Computed values

We ran RPBE on the asymmetric (2 -3 5)/(-1 0 -1) boundary between MnP-type NiSi grains misoriented by 104° with oxygen in interstitial boundary sites (site ranked 2 of 156 from the most stable by a learned potential, 0.79 solute atoms per nm²) (remark: not checked against measurements; may depend on the cell's size) and found that its segregation energy with the solute's ground-state site in bulk NiSi taken as zero (negative when bound) is -2.49 eV.